Computed values

Q: What does rSCAN give for a sheet of FeCl3 (remark: not the ground state)?
A: The largest atomic spin magnetic moment is 3.954 μ_B.